{"formula": "Fe2 Hf1 O6 Pb1", "sg": "#31", "xc": "MACE-MPA-0 (machine-learned potential)", "remark": "not the ground state; without LO-TO splitting", "highest phonon wavenumber at q = 0 (without LO–TO splitting) [cm-1]": 605}
{"formula": "Ga1 Se4 Y5", "sg": "#87", "xc": "PBEsol", "volumetric mass density [g/cm³]": 5.872, "average nearest-neighbor distance [Å]": 2.837, "lattice parameter a [Å]": 9.065, "c [Å]": 5.713, "average bond length from Y to its 6 closest atoms [Å]": 2.864}
{"formula": "Cu5 Mg1", "sg": "#216", "case": "neutral Cu monovacancy (V_Cu) (6-fold site), 48-atom supercell, Cu-rich conditions", "xc": "SOGGA", "remark": "doubtful: it includes the strain energy of another functional's geometry", "energy of formation [eV]": 1.1}
{"formula": "Zr4V2C3N3", "sg": "P3m1", "case": "Ni substituting for V (next to 3 C and 3 N), 1 in 6", "xc": "r2SCAN", "DOS near EF (about ±0.4 eV) [states/eV per atom]": 0.342}